Calculated properties

Task: estimate the r2SCAN+SOC result for Cl₆Cs₂NaV (Fm-3m, #225).
Answer: density of electronic states g(E) within roughly 0.4 eV on either side of the Fermi level 0.412 states/eV per atom, max. atomic spin moment m_s 1.920 μ_B and maximum magnitude of the site-projected orbital moment 0.107 μ_B

Task: estimate the PBEsol result for a neutral vacant boron site (Va_B) (next to 4 P) in Al₃As₂B₃P₄ (P3m1, #156) (48-atom host supercell) (remark: doubtful).
Answer: total spin moment per cell 0.333 μ_B and max. atomic spin moment m_s 0.026 μ_B

Q: What does PBEsol give for the (110) surface of Al₅Ni₃Pt₂ (P2/m, #10) (5.4 Å slab)?
A: The E_vac − E_F is 4.45 eV.

Q: What does GAM give for Cu₄In₂SbSn (Pm, #6)?
A: The theoretical band gap E_g is 0.00 eV.

Q: What does PBEsol give for NbSbTi (P4/nmm, #129)?
A: The elastic stiffness coefficient c33 is 304.6 GPa, the elastic stiffness coefficient c44 is 80.53 GPa, the Poisson's ratio (Voigt–Reuss–Hill average) is 0.266, the longitudinal sound speed in the polycrystalline material is 5.677 km/s, the speed of sound (shear waves, polycrystal) is 3.207 km/s and the θ_D^el is 404.0 K.

Task: estimate the HSE06 result for the (100) surface of Rh₅Ru₄ (I4/mmm, #139) (8.0 Å slab).
Answer: density of electronic states g(E) within roughly 0.2 eV on either side of the Fermi level 0.766 states/eV per atom

Q: What does LDA give for a film with its surfaces parallel to the (10-10) planes of Ca₃Ge₂In₃Rh (slab thickness of about 13 Å, indexed in the ordered cell, Ca atoms nearest the surface replaced with Ba)?
A: The theoretical band gap E_g is 0.00 eV.

Q: What does MACE-MPA-0 (machine-learned potential) give for C₅Ta₂Zr₃ (C2/m, #12)?
A: The K_0 is 319 GPa.

Task: estimate the HSE06 result for a neutral vacant iridium site (Va_Ir) in InIrRhZr (I-4m2, #119) (32-atom host supercell).
Answer: density of electronic states g(E) within roughly 0.4 eV on either side of the Fermi level 0.269 states/eV per atom

Q: What does Hartree-Fock give for a neutral vacant aluminum site (Va_Al) (site 6 of 7) in ordered Ga₀.₁₂₅Al₀.₈₇₅P₀.₅As₀.₅ (P1, #1) (32-atom host supercell) (remark: doubtful: the moment doesn't fit the electron count, so bands are partly filled on this k-mesh)?
A: The total spin moment per cell is 2 μ_B and the max. atomic spin moment m_s is 0.428 μ_B.

Task: estimate the HSE06 result for a film with its surfaces parallel to the (100) planes of AgIn (slab thickness of about 13 Å, indexed in the ordered cell, In atoms nearest the surface replaced with Sn).
Answer: E_vac − E_F 4.02 eV

Task: estimate the r2SCAN result for a neutral vacant copper site (Va_Cu) (site 2 of 5) in AuCu₇Sn₈ (P2/m, #10) (32-atom supercell, elemental reference states).
Answer: E_form 0.42 eV

Task: estimate the r2SCAN+D3(BJ) result for HfZrSe6 (P-1).
Answer: atomic volume 23.8 Å^3/atom

Task: estimate the r2SCAN result for AuBi₂Cu₅Sn₄ (P3m1, #156).
Answer: unit-cell parameter a 4.261 angstrom and c-axis lattice parameter 15.48 angstrom

Task: estimate the HISS result for the (100) surface of AgAuZr₂ (I4/mmm, #139) (8.5 Å slab).
Answer: E_vac − E_F 3.64 eV

Q: What does PBEsol give for antimony substituting for arsenic (Sb_As) in AsB₂InP₂ (P3m1, #156) (on 1 of 4 sublattice sites)?
A: The density of electronic states g(E) within roughly 0.4 eV on either side of the Fermi level is 0.203 states/eV per atom.

Task: estimate the LDA result for P substituting for S in Pb4SSe2Te (P4/mmm) (1 in 4).
Answer: theoretical gap between the highest occupied and lowest unoccupied levels 0.000 eV

Q: What does HSE06 give for neutral oxygen in an interstitial position (Oᵢ) in GaMg₁₄Nb (P-6m2, #187) (32-atom host supercell)?
A: The density of electronic states g(E) within roughly 0.4 eV on either side of the Fermi level is 0.321 states/eV per atom.

Q: What does MVS give for a neutral Al vacancy in Ca2Rh4AlSi3 (P-4m2) (40-atom cell)?
A: The density of electronic states g(E) within roughly 0.4 eV on either side of the Fermi level is 0.396 states/eV per atom.

Task: estimate the HSEsol result for a neutral vacant palladium site (Va_Pd) (next to 3 Si) in Pd₃SiSr₃ (P-1, #2) (28-atom host supercell).
Answer: density of electronic states g(E) within roughly 0.4 eV on either side of the Fermi level 0.402 states/eV per atom

Q: What does r2SCAN-L give for Br₆MgSc₂ (C2/m, #12)?
A: The density of electronic states g(E) within roughly 0.4 eV on either side of the Fermi level is 0.513 states/eV per atom.

Q: What does PET-OMat-S (machine-learned potential) give for a neutral carbon-on-silicon antisite defect (C_Si) in CGe₃Si (C2/m, #12) (30-atom supercell, elemental reference states)?
A: The E_form is 0.92 eV.

Q: What does PBEsol give for the (100) surface of ordered CdSn₀.₅Si₀.₅As₂ (I-4, #82) (12.0 Å slab)?
A: The surface energy σ is 0.67 J m⁻².

Q: What does SOGGA give for Hg4STe3 (P-4m2)?
A: The formation enthalpy is -0.11 eV atom⁻¹.